With r²SCAN+rVV10, we obtain for the etch step (*O)2SiF2 + HF(g) + HF(g) → (*O)SiF3 + *OH + HF(g) (HF breaking the Si-O back bond, with a second HF as the proton's relay; once the site has reacted with 1 HF) on amorphous SiO2 with 4.1 OH per nm² (at a site where one Si atom starts bonded to F at 1.57, F at 1.58, O at 1.59, O at 1.61 Å, 1.45 nm² cell) (remark: not checked against measurements; one patch of a glass that a learned potential made; one site of one small amorphous model; the surface is metastable, as it has a lower form) a total binding energy of the two co-adsorbed molecules before reaction (negative if bound) of -1.30 eV, an overall reaction energy, separated reactants to separated products of -0.69 eV, an energy of the adsorbed product state with respect to the separated reactants of -1.26 eV and an E_des of the gaseous product of 0.57 eV.
With LAK on r²SCAN geometries, we obtain for an O atom (bonded to 1 In, 1 Ga and 1 Zn; 3.67 Å from the defect) at interstitial H (charge +1; as a hydroxyl; nearest metals Ga at 2.4 Å, Ga at 2.6 Å, In at 2.7 Å, In at 2.8 Å and In at 2.8 Å) in amorphous-phase InGaZnO4 (remark: such values missed their lab check; a learned potential made the glass) a ¹⁷O quadrupolar coupling constant C_Q of 5.05 MHz.